Formula; Symmetry; Case; Functional; Remark; Result; observed
rhombohedral C1 N1 Nb1 Ti1; R3m; neutral vacant Nb site, 28-atom supercell; PBEsol; -; density of states within about 0.4 eV of the Fermi energy 0.287 states/eV per atom; -
monoclinic Mo1 Se1 Te1; C2/m; isolated sheet, 1L nanosheet; rev-vdW-DF2; -; E_vac − E_CBM 3.91 eV; -
cubic C1 Mg3 Te1; Pm-3m; Se dopant on a Te site, substituted fraction x = 1/8; PBEsol; -; substitution energy E_sub -0.61 eV; -
GaAlP2; P3m1; (11-20) surface, 7.7 Å film; r2SCAN; -; E_vac − E_VBM 5.93 eV; -
As1 P1 Ta2; -; slab cut parallel to the (010) plane, ~8 Å thick ({100} of the parent tetragonal lattice); rev-vdW-DF2; -; density of states within about 0.2 eV of the Fermi energy 0.632 states/eV per atom; -
monoclinic F6 La1 Lu1; P2/m; Hf dopant on a La site, substituted fraction x = 1/4; PBE0; -; "calculated widest gap in the density of states around EF 7.459 eV; calculated electronic gap between occupied and empty levels 2.260 eV; total spin moment per cell 1 μ_B; largest atomic spin magnetic moment 0.376 μ_B"; -
MgLa2TiO6; P21/c; (010) surface, 5.7 Å film; PBE; -; E_vac − E_CBM 1.89 eV; -
orthorhombic O4 Si1 Sn1; Cmmm; (010) facet, 6.4 Å thick film; HSE06@PBE; -; E_vac − E_CBM 5.53 eV; -
rhombohedral Ga1 P1; R-3m; (0001) facet, 6.4 Å thick film; r2SCAN; -; γ_surf 0.93 J/m^2; Ga1 P1 (zinc-blende, F-43m): surface energy 1.9 J/m² ((110) face)
monoclinic Ge1 Si4 Sn3; P2; neutral vacant Si site (site 2 of 3), 32-atom host supercell, chemical potentials taken from the elemental phases; MACE-MPA-0 (machine-learned potential); -; defect formation enthalpy ΔHf 0.96 eV; -
tetragonal Bi1 Cu1 O1 Se1; P4/nmm; (100) facet, 4.0 Å thick film; PBE; -; E_vac − E_CBM 3.49 eV; -
Sn2Pt2S4Te3Se; -; sheet; LAK; doubtful; E_vac − E_CBM 4.62 eV; -
ZrWN2; P-6m2; (11-20) surface, 5.5 Å film; PBE; -; density of states within about 0.2 eV of the Fermi energy 0.211 states/eV per atom; -
cinnabar-type HgTe; -; Li dopant on a Hg site, substituted fraction x = 1/12; PBE; -; "unit-cell parameter a 4.687 angstrom; c-axis lattice parameter 10.29 angstrom; average of the 2 shortest interatomic distances from the doping site 2.779 angstrom; ΔV_atom/V_atom -3.592 %"; -
rhombohedral Bi1 Na1 Se2; R3m; (11-20) facet, 9.8 Å thick film; PBEsol; -; E_vac − E_VBM 5.21 eV; -
ZrO2; P42/nmc; (100) surface, 5.4 Å film; PBEsol; -; E_vac − E_VBM 4.99 eV; -
orthorhombic C1 O6 Ti2; C222; -; MACE-MPA-0 (machine-learned potential); -; mean atomic volume 15.2 Å³/atom; -
monoclinic Al4 Mo1 Ti1; P2/m; (100) facet, 6.1 Å thick film; PBE; -; density of states within about 0.2 eV of the Fermi energy 0.641 states/eV per atom; -
WC-type NbN; P-6m2; Ta substituting for Nb, 25% Ta; LDA (VWN); -; density of states within about 0.4 eV of the Fermi energy 0.118 states/eV per atom; -
trigonal C2 Nb1 Si1; P3m1; -; PBEsol; -; density of states within about 0.4 eV of the Fermi energy 0.419 states/eV per atom; -
cubic Ti2C; -; -; PBEsol; -; "unit-cell parameter a 8.548 angstrom; density 4.583 g cm⁻³; average nearest-neighbor distance ⟨dNN⟩ 2.088 angstrom; minimum interatomic distance 2.088 angstrom"; a = 8.6 Å (ordered carbon vacancies, 33 at.% C)
Hf2GeSi3N8; Pm; -; PBE; -; CBM effective mass 0.68 mₑ; -
FePdNi2; I4/mmm; (100) surface, 7.3 Å film; PBEsol; -; "density of states within about 0.2 eV of the Fermi energy 1.099 states/eV per atom; spin polarization around the Fermi energy -64.49 %; largest atomic spin magnetic moment 3.073 μ_B"; -
orthorhombic Mg1 O6 Si2 Zn1; I222; -; PBEsol; -; formation energy -2.55 eV atom⁻¹; -
trigonal Ge3 Si1; P3m1; (11-20) facet, H-passivated thin film, t = 6.0 Å; PBEsol; -; E_vac − E_CBM 2.93 eV; -
NbMo2CN2; P-6m2; B substituting for C, 1 in 4; PBEsol; -; substitution energy E_sub -0.46 eV; -
CrB-type VB; -; (001) facet, 8.9 Å thick film; LDA; -; density of states within about 0.2 eV of the Fermi energy 0.472 states/eV per atom; -
CuPt-ordered GaInAs2; -; (11-20) facet, 4.2 Å thick film; r2SCAN; -; "average nearest-neighbor distance ⟨dNN⟩ 2.451 angstrom; distance between the top and bottom atomic planes of the slab 2.792 angstrom; minimum interatomic distance 2.393 angstrom"; -
monoclinic Mn1 Mo1 O4; P2/c; neutral Li at an interstitial site, 24-atom host supercell, chemical potentials taken from the elemental phases; r2SCAN+rVV10; "not the ground state; doubtful: it includes the strain energy of another functional's geometry"; defect formation enthalpy ΔHf -1.73 eV; -
CsCl-type RuSi; Pm-3m; Al dopant on a Si site, substituted fraction x = 1/16; PBEsol; -; "unit-cell parameter a 2.912 angstrom; average of the 8 shortest interatomic distances from the doping site 2.555 angstrom; ΔV_atom/V_atom 0.077 %"; -
monoclinic Pd1 S6 Ta2; C2/m; isolated sheet, 2L; PBE+D3(BJ); -; E_vac − EF 5.46 eV; -
2H-WTe2; -; isolated sheet, 4L; LDA (VWN); doubtful; harmonic average of the effective mass of holes over crystal directions 0.419 mₑ; -